Calculated properties

a-InGaZnO<sub>4</sub>, O atom (bonded to 3 In and 1 Zn; 2.70 Å from the defect) at an O vacancy (charge +2; the missing O was bonded to 3 In and 1 Zn; nearest metals In at 2.2 Å, In at 2.4 Å, Zn at 2.5 Å, In at 2.5 Å and Zn at 3.1 Å); HSE06 on r²SCAN geometries (remark: such values missed their lab check; a learned potential made the glass); NQCC C_Q for ¹⁷O: 0.71 MHz